Computed values

r2SCAN on HSE06 geometries run on cubic diamond (C), substitutional Ag impurity (AgC), charge +2, spin 1/2, about C3v symmetry, nucleus: C with 4 C at 1.53 to 1.56 Å, 2.55 Å from the atom with the most spin, mean of 6 alike finished: net spin on the atom (in its Voronoi cell) = 0.009 electrons
r2SCAN with half a core hole run on amorphous InGaZnO4 with a low mass density of 4.75 g cm⁻³, O atom (neighbours Ga at 1.89 Å (which has 4 O), Zn at 2.00 Å (2 O), Zn at 2.13 Å (4 O), In at 2.21 Å (5 O); 2.5 Å from the defect) at an O vacancy (charge 0; the missing O was bonded to 2 In and 1 Zn; nearest metals Zn at 1.6 Å, In at 1.9 Å, In at 2.5 Å, Ga at 3.0 Å and Ga at 3.5 Å), 1 eV broadening, energy scale calibrated to ZnO's measured peak (remark: such values missed their lab check; a learned potential made the glass) finished: onset of the O K-edge absorption (where the cross-section reaches 0.25 Mb) = 531.32 eV, centroid of the O K-edge absorption (over 528 to 548 eV) = 538.70 eV, peak energy of the O K-edge absorption (1st of 2 peaks) = 535.2 eV, peak energy of the O K-edge absorption (2nd of 2 peaks) = 538.3 eV